Calculated properties

amorphous oxide of In and Zn in the atomic ratio 1:1, O atom (neighbours Zn at 1.93 Å (which has 4 O), Zn at 1.98 Å (3 O), In at 2.18 Å (5 O), In at 2.44 Å (5 O); 2.83 Å from the defect) at an O vacancy holding two H (charge 0; as two H on metals; the missing O was bonded to 2 In and 1 Zn; nearest metals Zn at 1.9 Å, In at 2.0 Å, In at 2.1 Å, In at 3.1 Å and In at 3.4 Å) by r2SCAN meta-GGA (remark: such values missed their lab check; a learned potential made the glass; includes a lasting rearrangement of the glass) -> quadrupole coupling C_Q of ¹⁷O 2.02 MHz, field-gradient asymmetry η 0.68
cubic wolfram (Im3̄m), fully relaxed (123)[1̄1̄1] shear deformation by r2SCAN meta-GGA (remark: this method missed its lab check) -> ideal shear strength (first peak of the true stress) 18.9 GPa, ratio of the ideal strength to the shear modulus 0.109